When K4SrNp3O12 (space group Im-3m) is calculated with r2SCAN+U, the average volume of potassium atoms by Bader partitioning is 19.0 Å³, the average volume of strontium atoms by Bader partitioning is 16.1 Å³, the average volume of neptunium atoms by Bader partitioning is 14.0 Å³ and the average volume of oxygen atoms by Bader partitioning is 15.7 Å³.